DFT results

| formula | system | theory | remark | isotropic component of the ¹⁷⁷Hf hyperfine tensor [MHz] | ¹⁷⁷Hf dipolar HFC A_dip (A∥ = A_iso + 2A_dip) [MHz] |
|---|---|---|---|---|---|
| zircon-type HfSiO4 | B substituting for Si (B_Si), charge 0, spin 1/2, about Cs symmetry, nucleus: Hf with 8 O at 2.12 to 2.31 Å, 4.42 Å from the atom with the most spin | HSE06 | the isotropic part lacks core polarization | -1.94 | -0.06 |